{"compound": "BaSrPt2O6", "space_group": "P-6m2, No. 187", "method": "WC", "computed electronic band gap [eV]": 1.64}